Simulation summary

crystal & symmetry & functional & formation energy [eV per atom] \\
\hline
Yb(O2)F2 & C2/m & r²SCAN+rVV10 & -2.7 \\
Ta2Nb3Au & P4/mmm & r²SCAN & 0.0 \\
Sc4SnSbN & Cmcm & r²SCAN & -1.2 \\
Y2Cu2In & P4/mbm & r²SCAN & -0.4 \\
K2YbHgF6 & C2 & r²SCAN & -3.0 \\
WCoB & Pnma & r²SCAN & -0.4 \\
Sc3NiRu2Ga3 & P-62m & r²SCAN & -0.6 \\
NbVNi6 & Pmm2 & r²SCAN & -0.2 \\
AcScO3 & Imma & r²SCAN & -3.8 \\
Nb2PtS6 & C2/m & r²SCAN+rVV10 & -1.0 \\
Ba4AsSBr2 & P2/m & r²SCAN+rVV10 & -2.1 \\
BaPd4B & Pnma & r²SCAN & -0.5 \\
Nb4AuC2Sb & P-6m2 & r²SCAN & -0.5 \\
CaYZnIn & F-43m & r²SCAN & -0.5 \\
C10H17Cl5ORuS2 & P-1 & r²SCAN+rVV10 & -0.3 \\
Ba8As5O & I-4 & r²SCAN+rVV10 & -1.5 \\